First-principles data

We ran PBEsol on BaAg2O2 (space group I4_1/amd) and found that its lattice constant a is 5.819 Å, its lattice constant c is 10.77 Å, its density is 7.016 g/cm³, its mean distance to the nearest neighbour is 2.161 Å, its shortest distance from Ag to its first shell of neighbours is 2.054 Å and its longest distance from Ag to its first shell of neighbours is 2.054 Å.